Pca2₁ HfO2 with 12.5% Ti on the cation sites, no applied stress, random alloy modelled by one Hf28Ti4O64 SQS, single-domain, axis convention: 1 the longest axis, 3 parallel to P on the fluorite-referenced branch by HSE (remark: not checked against measurements; functionals disagree widely) -> d33 -4.9 pm/V, effective d33,f of a film clamped by its substrate, along c -6.94 pm/V
brookite TiO2 with 1 Al for Ti and 1 Cl for O in 8 formula units, lowest arrangement found, stress-free, space group P1 by r²SCAN+rVV10 (remark: not checked against measurements; the brookite cell's phonons weren't tested) -> average Ti bond length 1.931 Å, effective coordination number of Ti 5.3, average Al bond length 1.894 Å, effective coordination number of Al 5.2
gas-phase dissociation PhEt → C8H9 (SMILES C[CH]c1ccccc1) + H, parent molecule: ethylbenzene by B2GP-PLYP-D3(BJ)//ωB97X-D3(BJ) (remark: not checked against measurements; spin-contaminated) -> ΔE_diss(0 K) 3.76 eV
Ti replacing Ga, plus added H, near the interface of an amorphous Al2O3 layer on amorphous InGa3Zn2O8, z = 2.2 Å into amorphous InGa3Zn2O8, with z = 0 at interface 1 by HSE (remark: one site in one model) -> net spin moment of the cell at charge 0 0.00 μ_B
SiI3 on Mo(111) by optB88-vdW//rev-vdW-DF2 (remark: the same calculation in rev-vdW-DF2 missed its lab check; some starts fell apart, so it may be short-lived) -> formation energy E_f with respect to gaseous HI, SiH4 and H2 -5.64 eV
clean anatase TiO2(101) surface, ordered monolayer of the carboxylic acid C9H18O2 (R-COOH → RCOO* + H*, R = octyl, H* on a surface anion), 3.45 molecules/nm², 2 per cell by rev-vdW-DF2 (remark: this kind of calculation missed its lab check; protons moved, so the layer isn't quite the equation's product) -> d_SAM (top uncoated-surface atom to top adsorbate atom, excl. H) 8.3 Å
Cl-covered Si0.75Ge0.25(001)-2×1, strained to the lattice of Si (−1.0%), reaction H2(g) + Cl* → H* + HCl(g) (exchange with a surface group; the two bonds swap partners) at a surface Si atom, 2.36 nm² cell by transition-state theory on r²SCAN+rVV10 (remark: not checked against measurements; one random arrangement of the alloy) -> log10 of the reaction rate per free site in s⁻¹ from the gas at 1 Torr and 400 °C -10.6, log10 of the reaction rate per free site in s⁻¹ from the gas at 1 Torr and 600 °C -7.2, log10 of the reaction rate per free site in s⁻¹ from the gas at 1 Torr and 800 °C -5.0, log10 of the reaction rate per free site in s⁻¹ from the gas at 1 Torr and 1000 °C -3.5
SiH2(NEt2)2 adsorbed on bare cubic TaN(100), distorted, non-dissociative adsorption, θ = 0.65 nm⁻² by r²SCAN+rVV10 (remark: this method missed its lab check; the thin slab distorts; the surface is metastable, as it has a lower form) -> E_slab+ads − E_slab − E_ads,free -3.00 eV
bare Si(100) in the p(2×2) buckled-dimer reconstruction relative to OH-terminated amorphous SiO2 (4.1 groups/nm²), initial uptake of SiH4 with no inhibitor, precursor pressure of 10 Pa by transition-state theory on rev-vdW-DF2//r²SCAN+rVV10 (no better than guessing on published processes) (remark: this method missed its lab check on sticking probabilities; first steps on ideal surfaces, not a film's selectivity; one patch of a glass that a learned potential made; the limits are for a further step that takes 1 s or no time; the slab has a lower form; this approach missed its lab check on selectivity) -> lower bound on log10 of the uptake rate on bare silicon relative to SiO2 at 600 °C 5.7, upper bound on log10 of the ratio of the uptake rate on bare Si to that on SiO2 at 600 °C 7.2
Mn(MeCp)(CO)3 adsorbed on hydroxylated α-Al2O3(0001), with 15.3 bridging OH per nm², coverage 0.73 per nm², intact by RPBE-D3//r²SCAN+rVV10 (remark: not checked against measurements) -> E_slab+ads − E_slab − E_ads,free -0.86 eV
reaction Ni(EtCp)2* → Ni(cyclo[C(CHCH3)CHCHCHCH])(EtCp)* + H* on Al/Ni-terminated NiAl(110) by rev-vdW-DF2 (remark: this method puts whole depositions too far uphill) -> energy change of the surface reaction, each species adsorbed on its own -0.38 eV
Co(CO)3(NO)/H2O thermal ALD process for Co on Co(0001), doses: 10 Pa for 2 s then 100 Pa for 10 s, with 5 s purges by a mean-field microkinetic model on RPBE//rev-vdW-DF2 (worse than guessing on published processes) (remark: this model missed its lab check; the model has no sink for the precursor's carbon, so any that stays limits growth; no growth of Co; that may be false, as this functional puts deposition too far uphill; not yet steady) -> net growth per cycle (GPC) of Co at 200 °C 0.14 atoms/nm²
Ca2Zn3Sn6 (Cmcm), r²SCAN geometry, c < a < b setting by HSE -> ballistic conductance per unit area across the (001) plane 0.255 ×10¹⁵ S/m², ballistic conductance per unit area across the (100) plane 0.247 ×10¹⁵ S/m², ballistic conductance per unit area across the (010) plane 0.149 ×10¹⁵ S/m², ballistic conductance per unit area across the (110) plane 0.245 ×10¹⁵ S/m², ballistic conductance per unit area across the (101) plane 0.249 ×10¹⁵ S/m², ballistic conductance per unit area across the (011) plane 0.252 ×10¹⁵ S/m²
pristine Si–Co–Si-terminated (111) surface of CoSi2, etch step SF6(g) → 3 F (each on 1 Si) + SF3 (near the surface, with no covalent bond to it), where the SF3 is held as a cation (SF6 breaking its S-F bond), lateral cell area of 1.10 nm² by transition-state theory on r²SCAN+rVV10 (remark: not checked against measurements) -> log10 of the reaction rate per free site (s⁻¹) from the gas at 1 Torr and 25 °C -3.9, log10 of the reaction rate per free site (s⁻¹) from the gas at 1 Torr and 250 °C -0.7, log10 of the reaction rate per free site (s⁻¹) from the gas at 1 Torr and 600 °C 1.2, base-10 logarithm of the forward rate constant in s⁻¹ at 25 °C, with the adsorbed state as the initial state 3.6, base-10 logarithm of the forward rate constant in s⁻¹ at 250 °C, with the adsorbed state as the initial state 7.8
amorphous InGaZnO_x (In/Ga/Zn molar ratio 1/3/2), Ga atom (neighbours O at 1.81, 1.82 and 1.84 Å; H at 1.69 Å; nearest metal Ga at 2.99 Å; 1.69 Å from the defect) at an O vacancy holding one H (charge +1; as H on metal; the missing O was bonded to 3 Ga; nearest metals Ga at 1.7 Å, Ga at 1.9 Å, Ga at 2.0 Å, Zn at 3.5 Å and Zn at 3.5 Å) by r²SCAN (remark: such values missed their lab check; a learned potential made the glass) -> quadrupole interaction constant C_Q of the ⁷¹Ga nucleus 22.7 MHz, quadrupole asymmetry parameter η 0.64
layered hexagonal Zn0.67Mg0.33O, held flat, with Y substituted on 8.33% of cation sites and 4.17% of cation sites left vacant for charge compensation, cell and ions relaxed to zero stress, single Zn26Mg16Y4O48 SQS cell by GGA-PBEsol (remark: not checked against measurements) -> energy relative to the wurtzite phase 48.0 meV per formula unit
the W-terminated WC-type WC(0001) / fcc Cu(111) junction, listed from the bottom up, matched at 3:4 surface cells, strained by up to 0.1%, each crystal's close-packed rows turned from the last one's by 30° by LAK + Landauer transport (remark: the same calculation in r2SCAN missed its lab check on sharp joins of pure metals; an idealized interface; sensitive to the cell, as the crystal has few channels) -> resistance-area product 30.0 fΩ m², mean electron reflectivity (incidence from the lower WC) 83.8 %, average electron reflection coefficient, incident from the top Cu 97.3 %, area-normalised Landauer conductance, G/A 0.03014 ×10¹⁵ S/m²
diamond (C), Pd_C center, q = +2, defect density 1×10²⁰ cm⁻³, without phonon-carrier scattering by HSE06 (partly with r²SCAN force constants) + T-matrix and Boltzmann transport (remark: the same calculation in r2SCAN missed its lab check on dopants that give free carriers; from a small supercell, whose images affect the defect strongly) -> mode-averaged phonon scattering rate at 4 THz due solely to defect-induced mass disorder 4.1 ns⁻¹, mode-averaged phonon scattering rate at 6 THz due solely to defect-induced mass disorder 56 ns⁻¹, mode-averaged phonon scattering rate at 8 THz due solely to defect-induced mass disorder 810 ns⁻¹, mode-averaged phonon scattering rate at 12 THz due solely to defect-induced mass disorder 130 ns⁻¹, mode-averaged phonon scattering rate at 16 THz due solely to defect-induced mass disorder 64 ns⁻¹, mode-averaged phonon scattering rate at 24 THz due solely to defect-induced mass disorder 75 ns⁻¹
α-cristobalite SiO2(101) with 4.9 Q3 silanols (single Si-OH) per nm², reaction O-H* + SiPh(OMe)3 → O-Si(OMe)3* + C6H6 (first ligand exchange), 1.63 nm² slab cell by r²SCAN+rVV10 (remark: not checked against measurements) -> pre-reaction adsorption energy, negative when bound -1.15 eV, energy of the separated products relative to the separated reactants -2.02 eV, energy of the adsorbed products relative to the separated reactants, before desorption -2.25 eV, E_des of the gaseous product 0.23 eV
t-phase Hf0.5Zr0.5O2 (P42/nmc) with 3.12% Sr (cation-site basis) and 1.56% compensating O vacancies (O-site basis), polar-phase (001) in-plane lattice, ε_∥ = -2%, this phase in its lowest-energy epitaxial orientation, single quasirandom Zr16Hf15SrO63 supercell by GGA-PBEsol (remark: the same calculation in r2SCAN+rVV10 missed its lab check; linear only in small fields) -> tr(ε^S)/3 (static, relative) 51.7, static ε_zz at fixed strain (z along both the film normal and the fourfold axis) 22.7, lowest principal static dielectric constant at constant strain 22.4, ε_2^S (static, ε_1^S ≤ ε_2^S ≤ ε_3^S, principal values) 57.4, maximum principal static dielectric constant, strain-clamped 75.2
amorphous InGaZnO_x (In/Ga/Zn molar ratio 2/2/1), O atom (bonded to 1 In, 1 Ga and 1 Zn at 1.87 to 2.15 Å), no defects, quench #8 by LAK on r²SCAN geometries (remark: such values missed their lab check; a learned potential made the glass) -> oxygen-17 quadrupolar coupling C_Q 4.63 MHz
Si, C_i-In_Si complex, charge 0, spin 1/2, about Cs symmetry, nucleus: Si with 4 Si at 2.32 to 2.36 Å, 3.36 Å from the atom with the most spin, mean of 2 alike by DD-PBE0 on HSE06 geometries (remark: sensitive to the k-mesh) -> site spin magnetisation (Voronoi-cell integration) 0.040 electrons
NiSi (Pnma) by r²SCAN + defect scattering theory (remark: not checked against measurements; this defect holds the excess only above a site fraction of about 1e-02 at 400 °C) -> Δρ_0 per at.% excess Si, Si_Ni antisite-compensated, dilute limit 22.4 μΩ·cm
bare Ru(0001) surface, reaction [C4H10O3P]H* + MoO2Cl2 → [C4H10O3P]MoOCl2(OH)* at a full inhibitor layer of butylphosphonic acid (bound by BuPO3H2 → PC4H10O3* + ½ H2; 5.7 per nm²), at a gas pressure of 10 Pa, in a 1.57 nm² simulation cell by transition-state theory on optB88-vdW//r²SCAN+rVV10 (remark: not checked against measurements; an inhibitor lifts off the surface, over an unknown barrier; an unconfirmed saddle; its electronic state is in doubt; the adsorbed precursor is ionized, so this holds only at about one per cell; the reference layer relaxed to a lower form; with estimated vibrations) -> log10(k/s⁻¹) from the adsorbed state at 400 °C 2.2
a free-standing (111) film of 5 cation layers cut from polar orthorhombic (Pca21) ZrO2, polar axis c, with 4 H2O taken up on each face and 1 × (H⁺ taken off on the positive face and H⁺ added on the negative face) per 46 Å² cell by r²SCAN+rVV10 (remark: not checked against measurements) -> avg. OH–cation bond length (CN 2, positive polar face) 2.28 Å, mean Bader charge of μ_2-OH on the face at the positive end of the polarization -0.71 e, avg. OH–cation bond length (CN 3, positive polar face) 2.29 Å, mean Bader charge of μ_3-OH on the face at the positive end of the polarization -0.69 e, mean bond length ⟨d⟩ between H2O and its 1 cation neighbour on the face with positive bound charge 2.36 Å, average net Bader charge of 1-fold cation-coordinated H2O at the positive polar surface 0.01 e
amorphous Ga-Zn oxide (Ga:Zn = 1:1), H atom (neighbours Ga at 1.65 Å (which has 3 O), Zn at 1.83 Å (3 O); nearest O at 2.53 and 2.87 Å) at an O vacancy holding two H (charge 0; as two H on metals; the missing O was bonded to 2 Ga and 2 Zn; nearest metals Ga at 1.9 Å, Zn at 2.3 Å, Zn at 2.7 Å, Zn at 3.0 Å and Ga at 3.0 Å) by r²SCAN (remark: such values missed their lab check, which had only other elements; a learned potential made the glass) -> ²H quadrupole coupling constant C_Q 0.047 MHz, quadrupole asymmetry parameter η 0.79
CuAl (C2/m), Ti_Al center, 4i Wyckoff site of Al, closest atom Cu at a distance of 2.50 Å, unit cell with β = 125° by r²SCAN (remark: not checked against measurements) -> defect formation energy relative to the lowest-energy Ti site at the Cu-rich limit where a native defect becomes spontaneous 0.16 eV, defect formation energy relative to the lowest-energy Ti site at the Al-rich limit where a native defect becomes spontaneous 0.59 eV, formation energy relative to the most stable Ti site, at the midpoint of the chemical potential range 0.16 eV
a Si vacancy near the interface of SiO2 on 4H-SiC(11-20), 2.2 Å into the 4H-SiC from interface 2, at a site bonded to 4 C by r²SCAN (remark: one site in one model; shallow levels aren't counted; the defect moves or rebonds away from this site; includes a wider rearrangement of the stack) -> thermodynamically stable charge state with E_F at the 4H-SiC valence band maximum 2 e, defect charge state with the Fermi level at the conduction band edge of 4H-SiC -1 e
reaction Ir(hfac)* → Ir(CF3C(O)CC(CF3)O)* + H* on Ir(111), hfac: hexafluoroacetylacetonate by optB88-vdW//rev-vdW-DF2 (remark: the same calculation in rev-vdW-DF2 missed its lab check) -> reaction barrier measured from the adsorbed reactant 1.40 eV
InGaZnO4 (P2/m), V_In-W_In complex, Ga and Zn ordered in rows, charge +2, spin 1, on the In site with 6 O at a mean 2.19 Å and the In site with 6 O at a mean 2.19 Å, about C2 symmetry by r²SCAN on HSE06 geometries -> integrated spin density summed over all Ga sites -0.01 electrons, integrated spin density summed over all In sites -0.02 electrons, integrated spin density summed over all O sites 1.95 electrons, integrated spin density summed over all W sites 0.00 electrons, integrated spin density summed over all Zn sites 0.09 electrons
reaction Ti(CH3CH(CH3)O)4* → Ti(CH3CH(CH3)O)3* + CH3CH(CH3)O* on Si-terminated C49-TiSi2(021) (axes a < c < b) by harmonic transition-state theory on RPBE//rev-vdW-DF2 (remark: the reactant is unbound in this method, so this means little) -> log10 of the rate constant of the forward reaction in s⁻¹ at 200 °C 10.7, log10 of the rate constant of the forward reaction in s⁻¹ at 300 °C 11.1, log10 of the rate constant of the forward reaction in s⁻¹ at 400 °C 11.4
substitutional N at the O site in a-InGaZnO with In:Ga:Zn = 4:2:3, O site, original bond lengths Ga–O 1.82 Å, Zn–O 1.97 and 2.02 Å, In–O 2.26 Å, E_F at the CBM, referenced to ½N2 and ½O2 by HISS (remark: a learned potential made the glass; not checked against measurements, and a related check on crystals missed; a single hole may be bound too weakly; one site in one model) -> energy of formation for charge state 0 5.34 eV